DFT results

Calculations on the reaction O-Si(OEt)3* + H2O + H2O → O-Si(OH)(OEt)2* + EtOH + H2O (co-reactant's ligand exchange; following O-H* + Si(OEt)4 → O-Si(OEt)3* + EtOH; the grafted Si is bonded to one O of the surface) on α-cristobalite SiO2(101) with 4.9 single silanols per nm² (1.63 nm² cell) with transition-state theory on ωB97M-V//r2SCAN+rVV10 (remark: r2SCAN+rVV10 missed its lab check on barriers; a lower path may exist) yield a log10 of the rate constant of crossing the barrier in s⁻¹ (from the adsorbed state, 100 °C) of -8.6, a log10 of the rate constant of crossing the barrier in s⁻¹ (from the adsorbed state, 200 °C) of -4.4, a log10 of the rate constant of crossing the barrier in s⁻¹ (from the adsorbed state, 300 °C) of -1.7 and a log10 of the rate constant of crossing the barrier in s⁻¹ (from the adsorbed state, 400 °C) of 0.2.
With transition-state theory on r2SCAN+rVV10, we obtain for the ligand transfer F* + Al(CH3)3 → CH3* + AlF(CH3)2, which hands CH3 to a top Al atom (originally bonded to 3 O and 3 F; already with 1 CH3 in place of as many F) on fluorinated α-Al₂O₃(0001), θ(F) = 15.3 nm⁻² (1.37 nm² surface cell) (remark: this method missed its lab check on barriers; a surface atom is also pulled from its site; other bonds change too; the products lie above the transition state) a log10 of the rate constant of crossing the barrier in s⁻¹ (from the adsorbed state, 150 °C) of -12.2, a log10 of the rate constant of crossing the barrier in s⁻¹ (from the adsorbed state, 250 °C) of -7.4 and a log10 of the rate constant of crossing the barrier in s⁻¹ (from the adsorbed state, 350 °C) of -4.2.